DFT results

hybrid DFT (HSE06) predicts that Zr6N6Te2S [P-31m, #162] (remark: doubtful: the cell and its end members may not have kept one structure) has an energy relative to the composition-weighted average of Zr2N2Te and Zr2N2S in their P-3m1 forms of 38.66 meV per atom.